Compound  Symmetry  System  Functional  Remark  Result
gaseous MgCp2(OH2)⁻  -  doublet, rearranged, anion of: aquabis(cyclopentadienyl)magnesium  ωB97X-D3(BJ)  more diffuse functions might bind the anion more  Hirshfeld partial charge on magnesium 0.38 e; Hirshfeld spin population ρ_spin(Mg) 0.20
Pca2_1 ZrO2 (111) slab in vacuum (6 cation layers)  -  P along [001], 1×2 supercell, 2 each of OH⁻ on the (+) polar surface and H⁺ on the (−) polar surface, Zr-site doping with 2 Al plus 1 O vacancy per 92 Å² supercell, Al in cation layer 1 counted from the (−) surface  r²SCAN+rVV10  not checked against measurements; includes a lasting rearrangement of the host; sensitive to the arrangement of H  doping-induced change in the vacuum level difference (positive polar surface minus negative polar surface) -0.13 eV
clean α-Al2O3(1-102) surface  -  ordered monolayer of the amine C4H11N (R-NH2 → RNH2*, R = butyl), coverage 4.11 molecules nm⁻², 1 per surface cell  rev-vdW-DF2  this kind of calculation missed its lab check; such changes were mostly too negative  work function shift relative to the uncoated surface, from the vacuum potential step in the absence of band bending -2.22 eV
adsorbate-free W(110)  -  band of the umbrella of CH3 bonded to Si and W (mixed with the antisymmetric deformation of CH3 bonded to Si and W; 2 modes per cell) at the reacting site after the step SiMe3(NMe2) → SiMe3* + NMe2*, 1.1 nm² per periodic cell  r²SCAN+rVV10  not checked against measurements; the product may have lower forms  IR intensity per cell with the field normal to the surface 2.1 km/mol
(001)-oriented SrRuO3/P4mm-PbTiO3/SrRuO3 heterostructure with RuO2-terminated electrodes under short-circuit boundary conditions  -  17 cation planes thick, ending in PbO, cubic perovskite SrRuO3 strained to fit the film, abrupt single-domain model, with La in place of all the outermost cations at its top interface, polarized away from the top interface, reached by spontaneous reversal from the opposite polarity  TASK on r²SCAN+rVV10 geometries  not checked against measurements; sensitive to spin; carriers spilled into the film in r2SCAN+rVV10, so barriers and fields reflect a pinned band edge, not the interface; a band edge is near the Fermi level in r2SCAN+rVV10, so carriers may spill into the film in the reference capacitor  shift of the top interface's electron barrier from the stoichiometric interface's (with the stoichiometric capacitor polarized the opposite way) 0.83 eV
O diffusion along the coincidence interface of Mo(110) with Si-terminated 3C-SiC(111)  -  lattices matched 6:5 by surface cells, in-plane rotation 19.5°, SiC lattice strained to fit by 2.3% and 0.2%  r2SCAN  this method missed its lab check; an idealized interface; the path in the bulk is nearly flat, and its top is unsure  activation energy in the easiest direction minus the bulk value 1.66 eV; lowest grain-boundary diffusion activation energy relative to bulk, including the segregation energy -0.75 eV
amorphous In-Ga-Zn-O (In:Ga:Zn = 3:2:1)  -  O atom (bonded to 2 In and 1 Zn; to 2 In and 2 Zn without the defect; 1.73 Å from the defect) at interstitial H (charge -1; as a hydroxyl; nearest metals Zn at 2.2 Å, Zn at 2.4 Å, Zn at 2.5 Å, In at 3.0 Å and In at 3.1 Å)  HSE06 on r²SCAN geometries  such values missed their lab check; a learned potential made the glass; the structure isn't a minimum in HSE06; it may ionize in a larger cell; metals trap two of the electrons, and in HSE06 such forms are almost never as stable as charge +1  ¹⁷O NMR quadrupolar coupling parameter C_Q 2.65 MHz
alpha-quartz SiO2  -  B in an interstitial position, spin state with total moment 0 μB for defect charge +3 and 1 μB for defect charge +2  HISS  one charge is never the lowest (negative U); an unsure charge correction; such values missed their lab check  vertical photoionization energy for electron emission from charge state +2 8.53 eV; vertical PL energy, valence band hole captured by the defect at q = +2 0.44 eV
Si2CN4  Aea2  Re on Si's site  DD-RSH-CAM  -  nearest-neighbour Re–N distance, charge state 0 1.87 angstrom; Re off-site displacement, q = 0 0.23 angstrom; nearest-neighbour Re–N distance, charge state -1 1.92 angstrom; Re off-site displacement, q = -1 0.27 angstrom; nearest-neighbour Re–N distance, charge state -3 1.62 angstrom; Re off-site displacement, q = -3 1.37 angstrom
InGaZnO4 in a low-density amorphous state at 4.75 g/cm³  -  O atom (neighbours In at 2.08 Å (which has 4 O), In at 2.10 Å (4 O), In at 2.17 Å (5 O); 2.58 Å from the defect) at an O vacancy holding one H (charge +1; as H on metal; the missing O was bonded to 2 In and 1 Ga; nearest metals Ga at 1.7 Å, In at 2.2 Å, In at 2.3 Å, Ga at 3.0 Å and Zn at 3.1 Å)  LAK on r²SCAN geometries  such values missed their lab check; a learned potential made the glass  ¹⁷O NMR quadrupolar coupling parameter C_Q 4.91 MHz; asymmetry η_Q of the quadrupole coupling tensor 0.08
interfacial N-vacancy–H complex in the coherently strained Al0.25Ga0.75N/GaN(0001) heterostructure  -  1.6 Å into the Al0.25Ga0.75N from interface 2, the N face, (000-1), of GaN against Al0.25Ga0.75N  r2SCAN  one site in one model; shallow levels aren't counted; the passivant doesn't stay bonded at the defect  stable charge state q at E_F = E_V (GaN) 2 e; stable charge q at the GaN conduction-band edge Fermi level position 0.00 e
cubic Al1 Rh1  Pm-3m, no. 221  Ti diffusion by exchange with a vacancy, Rh-site substitutional–vacancy pair, vacancy also on the Rh site  r2SCAN  not checked against measurements  solute–vacancy binding energy (positive = attractive) 0.14 eV